Computed values

| crystal | space group | case | theory | remark | result |
|---|---|---|---|---|---|
| ordered Hf0.5Zr0.5O2 | Pc | chromium-on-hafnium substitution (Cr(Hf)), polar orthorhombic phase, Hf and Zr in alternate (001) planes, charge -2, spin 2, about C1 symmetry, nucleus: O with 1 Hf at 2.01 Å, 1 Cr at 2.09 Å and 1 Zr at 2.11 Å, 2.09 Å from the atom with the most spin | PBEsol on HSE06 geometries | - | isotropic ¹⁷O hyperfine coupling a 1.59 MHz; axial ¹⁷O hyperfine coupling b (A∥ = a + 2b) 0.65 MHz; quadrupole coupling eQVzz/h of ¹⁷O 1.64 MHz; net spin on the atom (in its Voronoi cell) 0.026 electrons |
| β-gallium oxide | C2/m | sulfur-on-oxygen substitution neighboring a lithium-on-gallium substitution (S(O)–Li(Ga)), charge +1, spin 1/2, on the Ga site with 4 O at a mean 1.84 Å and the O site with 3 Ga at a mean 1.91 Å, about C1 symmetry, nucleus: O with 3 Ga at 1.84 to 1.97 Å, 2.78 Å from the atom with the most spin | PBEsol on HSE06 geometries | this charge is never the stable one | isotropic ¹⁷O hyperfine coupling a -29.6 MHz; axial ¹⁷O hyperfine coupling b (A∥ = a + 2b) -14.9 MHz; quadrupole coupling eQVzz/h of ¹⁷O 3.81 MHz; net spin on the atom (in its Voronoi cell) 0.098 electrons |
| baddeleyite-type hafnium oxide | - | tantalum-on-hafnium substitution neighboring a scandium-on-hafnium substitution (Ta(Hf)–Sc(Hf)), charge +1, spin 1/2, about C1 symmetry, nucleus: O with 3 Hf at 2.04 to 2.18 Å, 2.72 Å from the atom with the most spin | PBEsol on HSE06 geometries | - | isotropic ¹⁷O hyperfine coupling a -6.27 MHz; axial ¹⁷O hyperfine coupling b (A∥ = a + 2b) -11.9 MHz; net spin on the atom (in its Voronoi cell) 0.076 electrons |
| hafnium silicate | I41/amd | titanium-on-hafnium substitution neighboring an aluminum-on-silicon substitution (Ti(Hf)–Al(Si)), charge +1, spin 1, about C1 symmetry, nucleus: O with 1 Si at 1.65 Å, 1 Hf at 2.18 Å and 1 Ti at 2.29 Å, 4.03 Å from the atom with the most spin | r2SCAN on HSE06 geometries | in a test radical the isotropic part was over 25% off the all-electron value | isotropic ¹⁷O hyperfine coupling a -38.4 MHz; axial ¹⁷O hyperfine coupling b (A∥ = a + 2b) -26.8 MHz |